First-principles data

According to HSE06, ordered Cs0.75Na0.25Pb [Cmcm] has a theoretical band gap of 0.87 eV.
At the r2SCAN level, HfTiP [Pnma] shows a bulk modulus of 165 GPa.
At the r2SCAN level, Fe3GaAl2 [Pmmm] shows a volume of 12.6 Å³/atom.
At the r2SCAN level, cubic CsClO4 (100) shows a surface energy of 0.07 J/m2.
At the r²SCAN+rVV10 level, Pb4Ti2Sb2O13 [Imm2] shows a density of 8.12 g/cm³, an energy above competing phases of -30 meV/atom and a cohesive energy of 5.18 eV/atom.
According to G0W0@r²SCAN, In2SiS3 [P-1] has a least direct gap by G0W0 from r2SCAN of 2.96 eV and an excess of the least direct gap over the band gap by G0W0 from r2SCAN of 0.18 eV.
According to r2SCAN, Sc3ZnC [Pm-3m] has a density of 3.89 g/cm³, an energy above competing phases of 9 meV/atom, a cohesive energy of 4.75 eV/atom and a states at Fermi level of 0.59 per eV per atom.
At the r2SCAN level, KScSiO4 (010) [Pnma] shows a surface energy of 0.36 J/m2.
At the HSE06 level, ZnInSbTe [R3m] shows a theoretical least direct gap of 1.03 eV and a theoretical band gap with spin-orbit coupling of 0.76 eV.
At the r2SCAN level, perovskite Ti3AlN shows a shear modulus of 28 GPa and a Young's modulus of 81 GPa.
At the r2SCAN level, Fe5Al3B2 (100) [P4/mbm] shows a surface energy of 2.01 J/m2.
At the r²SCAN+U level, orthorhombic TbMnO3 shows a shear modulus of 79 GPa and a Young's modulus of 206 GPa.
At the r2SCAN level, Sc3Fe2Si3 [Cmcm] shows a largest atomic moment of 1.81 μB, a magnetisation of 0.00 T, a size of the spin polarisation at Fermi level of 0.00 % and a lead of parallel spins over the best other order of -85 meV per magnetic atom.
According to HSE06, HfV2O6 [Pbcn] has a volume of 10.2 Å³/atom.
At the G0W0@r²SCAN (with r²SCAN's spin-orbit coupling added) level, ZnSe shows a theoretical least direct gap by G0W0 with spin-orbit coupling of 2.70 eV and a theoretical excess of the least direct gap over the band gap by G0W0 with spin-orbit coupling of 0.00 eV.
As measured, TiO2 (rutile, P42/mnm) has a mean surface energy of 2.2 J/m² (surface enthalpy). At the r²SCAN+U+rVV10 level, rutile TiO2 (310) shows a surface energy of 1.42 J/m2.